first transition state in the aqueous cleavage of the Si-O bond of SiF3-OTi(OH)3 (a cluster model of a silicate of Ti) by acid hydrolysis with H3O⁺, 3 further explicit waters, etchant at 1 mol/L, associative path; at this point: Si-O forms / B3LYP-D4/C-PCM / Si–O(leaving group) distance: 1.599 Å / imaginary-mode frequency ν$_i$ (magnitude): 164 cm-1 / incipient Si–O bond length: 2.278 Å / ∠(forming bond, bond to LG): 82 deg
3rd TS of Si-O scission in SiO$_2$ wet etching (etchant H$_3$PO$_4$, water solvent, cluster model Si(OSiH$_3$)F$_2$-OSiH$_3$), 4 further explicit waters, etchant at 1 mol/L, associative path; at this point: Si-O breaks / B3LYP-D4/C-PCM / Si–O(leaving group) distance: 2.311 Å / imaginary-mode frequency ν$_i$ (magnitude): 153 cm-1
transition state in the aqueous cleavage of the Si-O bond of Si(C2H5)(CH3)2-OSiH3 (a cluster model of a silylated oxide or low-k film) by acid hydrolysis with H3O⁺, 3 further explicit waters, etchant at 1 mol/L, direct path with no adduct; at this point: Si-O forms, Si-O breaks and 2 H transfers / B3LYP-D4/C-PCM / Si–O(leaving group) distance: 1.876 Å / imaginary-mode frequency ν$_i$ (magnitude): 79 cm-1 / incipient Si–O bond length: 2.472 Å / ∠(forming bond, bond to LG): 175 deg
first transition state in the aqueous cleavage of the Si-O bond of SiF-O at a corner of the prism Si6O9, on the edge between its two triangles, whose other corners bear H (a cluster model of SiO2) by F⁻, 3 further explicit waters, etchant at 1 mol/L, associative path; at this point: Si-F forms / B3LYP-D4/C-PCM / Si–O(leaving group) distance: 1.620 Å / imaginary-mode frequency ν$_i$ (magnitude): 64 cm-1 / incipient Si–F bond length: 2.620 Å / ∠(forming bond, bond to LG): 78 deg
third intermediate in the aqueous cleavage of the Si-O bond of Si(OH)F2-OH by water, 3 further explicit waters, in pure water, associative path; at this point: adduct / B3LYP-D4/C-PCM / Si–O(leaving group) distance: 1.847 Å
3rd TS of Si-O scission in SiO$_2$ wet etching (etchant H$_3$PO$_4$, water solvent, cluster model Si(OH)F$_2$-OSiH$_3$), 4 further explicit waters, etchant at 1 mol/L, associative path; at this point: Si-O breaks / B3LYP-D4/C-PCM / Si–O(leaving group) distance: 2.282 Å / imaginary-mode frequency ν$_i$ (magnitude): 133 cm-1
third transition state in the aqueous cleavage of the Si-O bond of Si(OH)2F-OH by H2F3⁻, 3 further explicit waters, etchant at 1 mol/L, associative path; at this point: Si-O breaks / B3LYP-D4/C-PCM / Si–O(leaving group) distance: 2.432 Å / imaginary-mode frequency ν$_i$ (magnitude): 48 cm-1
first saddle point along the Si–O bond-breaking path for Si(OH)F$_2$-OSiH$_3$ (SiO$_2$ cluster model) + H2O in the aqueous phase, 1 further explicit water, in pure water, associative path; at this point: Si-O forms / B3LYP-D4/C-PCM / Si–O(leaving group) distance: 1.614 Å / imaginary-mode frequency ν$_i$ (magnitude): 155 cm-1 / incipient Si–O bond length: 2.274 Å / ∠(forming bond, bond to LG): 81 deg
the second intermediate in the aqueous cleavage of the Si-O bond of SiF3-OSiH3 (a cluster model of SiO2) by water (helped by acetic acid), 3 further explicit waters, etchant at 1 mol/L, associative path; at this point: adduct / B3LYP-D4/C-PCM / Si–O(leaving group) distance: 1.738 Å
intermediate in the aqueous cleavage of the Si-O bond of Si(C6H5)(OH)2-OSiH3 (a cluster model of a low-k film or a silane's monolayer) by F⁻, 3 further explicit waters, etchant at 1 mol/L, associative path; at this point: adduct / B3LYP-D4/C-PCM / Si–O(leaving group) distance: 1.768 Å / internuclear separation R(Si–F) of the new bond: 1.782 Å / angle between the newly bound group and the leaving group at the reaction center: 176 deg
third transition state in the aqueous cleavage of the Si-O bond of Si(OH)F2-OSi(OH)3 (a cluster model of SiO2) by HO2⁻ (keeping its O-O bond), 3 further explicit waters, etchant at 1 mol/L, associative path; at this point: 3 H transfers / B3LYP-D4/C-PCM / Si–O(leaving group) distance: 1.795 Å / imaginary-mode frequency ν$_i$ (magnitude): 598 cm-1
intermediate in the aqueous cleavage of the Si-O bond of SiH(CH3)2-OSiH3 (a cluster model of a silylated oxide or low-k film) by OH⁻, 3 further explicit waters, etchant at 1 mol/L, associative path; at this point: adduct / B3LYP-D4/C-PCM / Si–O(leaving group) distance: 1.932 Å